{"formula": "Mg2BeAs2", "sg": "P-4m2", "xc": "DFT-r2SCAN", "V/N [Å^3/atom]": 20.0}
{"formula": "NaFe2F6", "sg": "P4_2nm", "xc": "r2SCAN+U", "V/N [Å^3/atom]": 12.4}